Computed values

Compound; Space group; Case; Theory; Result
vacancy-ordered double perovskite Rb2SnBr6; Fm-3m; -1.5% biaxial strain in the (001) plane; GGA-PBEsol; "energy relative to the unstrained cell 1.027 meV/atom; mean in-plane stress, positive in tension -0.318 GPa"
monoclinic ordered Hf0.5Zr1.5Cu; #10; +3% shear strain between [001] and [010]; PET-OMat-S (machine-learned potential); "energy relative to the unstrained cell 2.864 meV/atom; shear stress 1.585 GPa"
rutile nickel difluoride; #136; -0.8% biaxial strain in the (001) plane; MACE-MPA-0 (machine-learned potential); "energy relative to the unstrained cell 0.666 meV/atom; mean in-plane stress, positive in tension -1.148 GPa"
tetragonal ordered Ga0.5Al0.5P; #115; +0.5% biaxial strain in the (001) plane; GFN1-xTB (tight binding); "energy relative to the unstrained cell 0.326 meV/atom; mean in-plane stress, positive in tension 0.478 GPa"
rhombohedral Bi2S3 (bismuth trisulfide); #166; +1% uniaxial strain along [11-20]; PBE+D3(BJ); "energy relative to the unstrained cell 0.509 meV/atom; uniaxial stress, positive in tension 0.700 GPa"
WMoO6; Cmm2; +2% uniaxial strain along [100]; MACE-MPA-0 (machine-learned potential); "energy relative to the unstrained cell 1.832 meV/atom; uniaxial stress, positive in tension 2.022 GPa"
tetragonal Pb2ZrTiO6 (PZT 50/50); #99; -1% uniaxial strain along [110]; GGA-PBE; "energy relative to the unstrained cell 0.346 meV/atom; uniaxial stress, positive in tension -0.989 GPa"
tetragonal Ti2CaBaO6; #123; -1.6% biaxial strain in the (110) plane; GGA-PBE; "energy relative to the unstrained cell 7.434 meV/atom; mean in-plane stress, positive in tension -6.011 GPa"